Simulation summary

At the PBEsol on r2SCAN geometries level, Be impurity in hafnium diboride (HfB2) (space group P6/mmm) (chemical-potential range limited by precipitation of the pure elements or by vacancies forming spontaneously, without other compounds as competing phases) (remark: the same calculation in r2SCAN missed its lab check; may not be converged with the cell's size; this route is in doubt) shows an equilibrium activation energy of diffusion by Hf vacancies, from its most stable site (Hf-rich) of 15.13 eV and an equilibrium activation energy of diffusion by Hf vacancies, from its most stable site (B-rich) of 7.04 eV.

According to optB86b-vdW on r2SCAN geometries, Fe impurity in hafnium mononitride (HfN) (space group Fm-3m) (chemical-potential range limited by precipitation of the pure elements or by vacancies forming spontaneously, without other compounds as competing phases) (remark: the same calculation in r2SCAN missed its lab check) has an equilibrium activation energy of diffusion by Hf vacancies, from its most stable site (Hf-rich) of 5.06 eV, an equilibrium activation energy of diffusion by N vacancies, from its most stable site (Hf-rich) of 2.66 eV, an equilibrium activation energy of diffusion by Hf vacancies, from its most stable site (N-rich) of 3.07 eV and an equilibrium activation energy of diffusion by N vacancies, from its most stable site (N-rich) of 7.31 eV.

According to RPBE on r2SCAN geometries, Ni impurity in hafnium monocarbide (HfC) (space group Fm-3m) (chemical-potential range limited by precipitation of the pure elements or by vacancies forming spontaneously, without other compounds as competing phases) (remark: the same calculation in r2SCAN missed its lab check; this route is in doubt) has an equilibrium activation energy of diffusion by Hf vacancies, from its most stable site (Hf-rich) of 12.33 eV and an equilibrium activation energy of diffusion by Hf vacancies, from its most stable site (C-rich) of 8.97 eV.